Simulation summary

Formula	Symmetry	Method	Remark	Magnetization M [Bohr magnetons per atom]
PbNb₃	P4/nmm	r2SCAN meta-GGA	-	0.00
TmBa₂₆O₂₆N	I4mm	r²SCAN0	4f moments left out	0.00
RhGa₃O₆	C2/m	r2SCAN meta-GGA	-	0.00
Rh₅CaP₃	P4/nmm	r2SCAN meta-GGA	-	0.00
Ga₈Pd₃Tm₃	Immm	r2SCAN meta-GGA	4f moments left out	0.00
GaSb₅	P3m1	r²SCAN+rVV10	-	0.00
V₂P₄S₁₃	P1̄	r²SCAN+rVV10	-	0.00
ZnRb₂SiSe₄	I4̄2m	r²SCAN+rVV10	-	0.00
InCaKI₄	Pnma	r2SCAN meta-GGA	-	0.00
Zr2Ta4S	P4/nmm	r2SCAN meta-GGA	-	0.00
Ti₂HgO₅	Cmcm	r2SCAN meta-GGA	-	0.00
Gd2Hf2O7	Fd-3m	BEEF-vdW	-	0.00
CsHf8N11	P-3m1	r2SCAN meta-GGA	-	0.00
AlGaHgLi₂S₅	C2	r2SCAN meta-GGA	-	0.00
rhombohedral AlLaO₃	-	r2SCAN meta-GGA	-	0.00
Bi₂O₃	C2/m	r²SCAN+D4	-	0.00
TaO	Pm-3m	r2SCAN meta-GGA	-	0.00
AgMg6ScS8	Fm-3m	r2SCAN meta-GGA	-	0.00
IrMg₃₅	P6̄m2	r2SCAN meta-GGA	-	0.00
SnPdTe	R3	r2SCAN meta-GGA	-	0.00
NaLiCdGeO4	Pc	r2SCAN meta-GGA	-	0.00
CaPbTeO6	P42nm	r²SCAN+rVV10	-	0.00
Sr₄KSiS₄	Pban	r2SCAN meta-GGA	-	0.00
TaZr₃Ca₂₃TlO₃₂	Fmm2	r²SCAN0	-	0.00